First-principles data

Task: estimate the r²SCAN result for Sb-121 Moessbauer spectrometry of tetragonal SrCu₂Sb₂ [P4/nmm, tetragonal].
Answer: average Mössbauer isomer shift (IS) referenced to InSb 0.28 mm/s

Q: What does r²SCAN+rVV10 give for Sb-121 Moessbauer spectrometry of monoclinic K₂CdSb₂ [C2/m, monoclinic]?
A: The average Mössbauer isomer shift (IS) referenced to InSb is -0.07 mm/s.

Task: estimate the r²SCAN+rVV10 result for the 121Sb Mössbauer spectrum of SbSCl9 [C2/m].
Answer: average Mössbauer isomer shift (IS) referenced to InSb 4.69 mm/s

Task: estimate the r²SCAN result for Sb-121 Moessbauer spectrometry of monoclinic Mg₂CuAuSb₂ [Pm, monoclinic].
Answer: average Mössbauer isomer shift (IS) referenced to InSb 0.94 mm/s

Q: What does r²SCAN+rVV10 give for the 121Sb Mössbauer spectrum of Sr5Cd2Sb5F [Cmcm]?
A: The average Mössbauer isomer shift (IS) referenced to InSb is 0.86 mm/s.

Q: What does r²SCAN+rVV10 give for the 121Sb Mössbauer spectrum of PdSb3Se6 [P21/m]?
A: The average Mössbauer isomer shift (IS) referenced to InSb is -5.17 mm/s.

Task: estimate the r²SCAN result for Sb-121 Moessbauer spectrometry of monoclinic KSb₃O₅ [P2₁/c, monoclinic].
Answer: average Mössbauer isomer shift (IS) referenced to InSb -2.64 mm/s

Task: estimate the r²SCAN result for Sb-121 Moessbauer spectrometry of orthorhombic PrFeSb₃ [Pbcm, orthorhombic].
Answer: average Mössbauer isomer shift (IS) referenced to InSb -0.44 mm/s

Q: What does r²SCAN+rVV10 give for Sb-121 Moessbauer spectrometry of orthorhombic SrSbAs [Cmm2, orthorhombic]?
A: The average Mössbauer isomer shift (IS) referenced to InSb is -1.27 mm/s.

Task: estimate the r²SCAN result for Sb-121 Moessbauer spectrometry of monoclinic Nb₃Sb₃O₁₃ [Cm, monoclinic].
Answer: average Mössbauer isomer shift (IS) referenced to InSb 0.06 mm/s

Q: What does r²SCAN give for Sb-121 Moessbauer spectrometry of orthorhombic Ca₃Pd₄Sb₄ [Immm, orthorhombic]?
A: The average Mössbauer isomer shift (IS) referenced to InSb is 1.22 mm/s.

Q: What does r²SCAN give for Sb-121 Moessbauer spectrometry of tetragonal La₂MgPd₃Sb₄ [P4̄m2, tetragonal]?
A: The average Mössbauer isomer shift (IS) referenced to InSb is 0.66 mm/s.

Task: estimate the r²SCAN+rVV10 result for Sb-121 Moessbauer spectrometry of monoclinic Ca₈Bi₃Sb₃ [C2, monoclinic].
Answer: average Mössbauer isomer shift (IS) referenced to InSb 1.11 mm/s

Task: estimate the r²SCAN result for Sb-121 Moessbauer spectrometry of rhombohedral FeSb₃(PO₄)₆ [R3, rhombohedral].
Answer: average Mössbauer isomer shift (IS) referenced to InSb 10.07 mm/s

Task: estimate the r²SCAN+rVV10 result for Sb-121 Moessbauer spectrometry of monoclinic Y₂ScZrSb₄ [P2/m, monoclinic].
Answer: average Mössbauer isomer shift (IS) referenced to InSb 1.48 mm/s

Q: What does r²SCAN give for Sb-121 Moessbauer spectrometry of tetragonal La₂Ni₄InSb₃ [P4̄m2, tetragonal]?
A: The average Mössbauer isomer shift (IS) referenced to InSb is 2.04 mm/s.